Simulation summary

formula	symmetry	system	functional	result
ordered Cd0.5Hg0.5S	Cm	uniaxially strained by +1% along [100]	Stillinger-Weber (force field)	cell volume per atom 25.1 Å³/atom
Cu2PbSnS5	P3m1	-	rev-vdW-DF2	lattice parameter along the a axis 3.712 Å; lattice parameter c 14.64 Å; mass density 5.827 g/cc; mean distance to the closest neighbouring atom 2.535 Å; shortest Sn nearest-neighbour distance 2.586 Å; maximum first-shell Sn–neighbour separation r_max 2.766 Å
ordered Ba0.5Sr0.5HfO3	P4/mmm	-	GGA-PBEsol	electron effective mass 0.46 m_0
TiRuNbN3	P3m1	-	PET-OMat-S (machine-learned potential)	bulk modulus 248 GPa
Sn4TaGe3	P3m1	-	DFT-LDA	electronic density of states near the Fermi level (within about 0.2 eV) 0.578 states/eV per atom
ordered Mg0.5Zn0.5F2	I4_1/amd	P = 5 GPa	PBE+D3	electron effective mass 0.45 m_0
CaZnO2	P3m1	under biaxial strain of +1% in the (0001) plane	GGA-PBEsol	lattice parameter along the a axis 3.258 Å; lattice parameter c 15.21 Å; mass density 4.897 g/cc; mean distance to the closest neighbouring atom 2.248 Å; shortest O nearest-neighbour distance 2.205 Å; maximum first-shell O–neighbour separation r_max 2.350 Å
ZrSnSe4	-	isolated sheet	GGA-PBEsol	vacuum work function 5.83 eV